Calculated properties

Task: estimate the r2SCAN+rVV10 result for Rb3Li2CuZn3TeS5 (space group Imm2).
Answer: E_f -1.13 eV atom⁻¹

Q: What does r2SCAN give for In5As4P (space group I-4)?
A: The E_f is -0.39 eV atom⁻¹.

Q: What does r2SCAN give for DyPaO4 (space group R-3m)?
A: The E_f is -4.04 eV atom⁻¹.

Q: What does r2SCAN+U give for MgCo2O4 (space group Fd-3m)?
A: The E_f is -1.78 eV atom⁻¹.

Q: What does r2SCAN give for V5Ga3O (space group P63/mcm)?
A: The E_f is -0.69 eV atom⁻¹.

Task: estimate the r2SCAN result for ZrRuB (space group P-62m).
Answer: E_f -0.76 eV atom⁻¹

Task: estimate the r2SCAN result for CsRb3InHf2ZrSbO12 (space group P3m1).
Answer: E_f -2.58 eV atom⁻¹

Q: What does r2SCAN give for KBa4O4 (space group I4/m)?
A: The E_f is -2.36 eV atom⁻¹.